Hf2ON2 (Iba2), Sc on Hf's site / r²SCAN, against HSE06's band edges / acceptor charge transition level referenced to the VBM 0.32 eV / energy separation between the deepest defect level and the nearest band edge 0.32 eV